| compound | space group | case | functional | calculated band gap [eV] |
|---|---|---|---|---|
| LaPtSbO6 | #163 | - | HSE06 hybrid DFT | 4.24 |
| FePt2Ni | P4/mmm | -1.5% biaxial strain in the (001) plane | HSE06 hybrid DFT | 0.00 |
| PbSi5Ge6 | #156 | at 0.5 GPa | r2SCAN meta-GGA | 0.00 |
| Ag2Cu2AlInGa2Se4Te4 | #5 | +2% biaxial strain in the (100) plane, other dimensions held | r2SCAN meta-GGA | 0.53 |
| C10H16N2O2 | #2 | at 1.5 GPa | evGW@r2SCAN | 5.82 |
| V5Se2 | #139 | +1.5% shear strain between [100] and [001] | HSE12 | 0.00 |
| Ag8Al3Ga3 | #6 | Pm order with 29% unlike pairs | r2SCAN+D4+SOC | 0.00 |
| Cd2Hg2Zn4SeS7 | #6 | +1.5% shear strain between [010] and [001] | HSE06 hybrid DFT | 1.73 |
| MoRh6Ga | P4/mmm | - | BEEF-vdW | 0.00 |
| Bi2O2Te | #139 | +1% uniaxial strain along [110], other dimensions held | HSE06 hybrid DFT | 0.30 |
| AlIn2N2P | #156 | - | M06-SX | 0.00 |
| W3VS8 | #187 | - | r2SCAN+rVV10 | 0.00 |
| Ca2ZrS2Se2 | #139 | at 1 GPa | HSE06 hybrid DFT | 0.53 |
| SrCaPt4Sb4 | #99 | +3% biaxial strain in the (001) plane | rSCAN | 0.00 |
| Pb4GeSTe4 | I4mm | - | HSE06 hybrid DFT | 0.96 |
| CS2 | #136 | - | r2SCAN+rVV10 | 3.11 |
| C6H16Al2Cl4N2 | #2 | -1% uniaxial strain along [010] | HISS | 7.71 |
| Mg4SeSTe2 | #40 | - | r2SCAN meta-GGA | 2.41 |
| C4H10 | P21/c | -3.6% biaxial strain in the (001) plane, other dimensions held | SCAN0 | 9.60 |
| Nb2CoNiSi2 | #166 | - | HSE06 hybrid DFT | 0.00 |
| CClN | #107 | at 3 GPa | DD-PBE0 | 8.30 |
| V2Ru3Ir3 | R-3m | - | HSE12s | 0.00 |
| Al3N2As | #36 | +2.25% biaxial strain in the (001) plane, other dimensions held | DFT-LDA | 1.72 |
| MgAlBr6 | #225 | - | AM05 | 0.00 |